PBE+D3(BJ) predicts that Sn₃S₅Se (space group No. 156) (-2.25% (0001) biaxial strain, out-of-plane dimension fixed) has a me* of 0.34 mₑ.
EAM (force field) predicts that Fe2PtPd (space group I4/mmm) has an atomic volume of 13 Å³/atom.
PET-MAD-S 1.6 (machine-learned potential) gives molybdenum carbide (MoC) (space group No. 216) (remark: without LO-TO splitting) a highest Γ-point phonon frequency of 522 cm^-1.
PBE+D3(BJ) gives ordered MoSe₁.₇₅S₀.₂₅ (space group No. 8) an atomic volume of 19 Å³/atom.
DFT (PBEsol) gives Cd₂Zn₆S₆TeSe (space group No. 6) (ε_biax = +1% in the (100) plane) a cell parameter a of 6.786 Å, a b of 3.993 Å, a c-axis length of 13.35 Å, a calculated density of 4.736 g cm⁻³, a mean nearest-neighbor separation of 2.382 Å and a smallest first-neighbour distance of tellurium of 2.554 Å.
AM05 predicts that manganese nickel oxide (MnNiO₂) (space group No. 156) has a theoretical bandgap of 0.0 eV.
r2SCAN+D3(BJ)-ATM gives indium silver oxide (InAg₃O₂) (space group No. 166) an atomic volume of 19 Å³/atom.
DFT (PBE) predicts that chromium vanadium oxide (CrV₃O₆) (space group No. 160) (constrained to the TiV₃O₆ lattice) (remark: doubtful) has an electronic density of states near the Fermi level (within about 0.2 eV) of 0.438 states/eV per atom.
DFT (PBEsol) gives HfNF (space group No. 216) a me* of 1.05 mₑ.
DFT-LDA gives calcium aluminum tantalum oxide (Ca₂AlTaO₆) (space group No. 123) (constrained to the Pb₂AlTaO₆ lattice) a wavenumber of the lowest-lying optical phonon at the Brillouin zone centre (negative if imaginary) of -85.74 cm^-1 and a mean high-frequency relative permittivity of 4.612.
revPBE+D3(BJ) gives BCT-ZnO (remark: doubtful) a static k value of 10. When ZnO (P63mc) is measured, the static permittivity is 8.33.
DFT (PBE) predicts that LiCaAlF6 (space group P-31c) has a theoretical bandgap of 7.6 eV. Experiment gives it a band gap of 12.65 eV (Li2ZrF6 type).